r²SCAN run on MgLu2HfO6 (R3) (remark: doubtful) finished: harmonic average of the effective mass of holes over crystal directions = 1.383 m_e
GGA-PBEsol run on trigonal YSc₂In₃N₆ (P3m1) finished: harmonic average of the effective mass of holes over crystal directions = 0.410 m_e, GH = 107.8 GPa, E_Hill = 271.2 GPa, C11 = 358.4 GPa, C12 = 112.0 GPa
LDA run on rhombohedral YInSe₂ (R3̄m) finished: harmonic average of the effective mass of holes over crystal directions = 0.192 m_e
LDA run on cubic GaB₃N₄ (P4̄3m) finished: harmonic average of the effective mass of holes over crystal directions = 0.682 m_e, highest phonon frequency at q = 0 for the cell used in the calculation = 1036 cm-1
HLE17 run on rhombohedral ordered Ba₂Si₀.₅Ge₀.₅ (R3̄m) finished: harmonic average of the effective mass of holes over crystal directions = 0.698 m_e
GGA-PBEsol run on orthorhombic ordered Ga₀.₂Al₀.₈As₀.₈Sb₀.₂ (Imm2) finished: harmonic average of the effective mass of holes over crystal directions = 0.195 m_e, GH = 37.02 GPa, E_Hill = 93.81 GPa, VRH Poisson's ratio = 0.267, empirical Vickers hardness estimate = 5.591 GPa
r2SCAN+SOC run on tetragonal Li₂RbPS₄ (I4̄2m) finished: harmonic average of the effective mass of holes over crystal directions = 1.832 m_e
GGA-PBEsol run on tetragonal RbNaTe (P4/nmm) (remark: doubtful) finished: harmonic average of the effective mass of holes over crystal directions = 0.957 m_e
LAK run on CrTiSi3C5 (P3m1) (remark: doubtful) finished: harmonic average of the effective mass of holes over crystal directions = 1.121 m_e
r2SCAN+D3(BJ) run on trigonal ZrSn₂S₂Se₄ (P3m1) finished: harmonic average of the effective mass of holes over crystal directions = 0.617 m_e
WC run on Ba4RhAsCl2 (P2/m) finished: harmonic average of the effective mass of holes over crystal directions = 0.940 m_e
LDA run on BiNbO4 (C2/c) finished: harmonic average of the effective mass of holes over crystal directions = 0.711 m_e